Calculated properties

SiC (F4̄3m), P_Si substitutional defect at a 90° Shockley partial with C core, Burgers vector 1/6⟨112⟩, line along ⟨110⟩, glide plane (111), core structure: glide set, with the double-period reconstruction, one defect per 12.3 Å of line
functional: r2SCAN
distance between P and its closest neighboring atom at the core, charge +1: 1.77 Å
Löwdin Q(P), core site, charge state +1: 1.30 e
distance r from the core center, most stable site, charge state +1: 3.1 Å
excess Voronoi cell volume in the defect-free core at its preferred segregation site (charge state +1): -4.2 %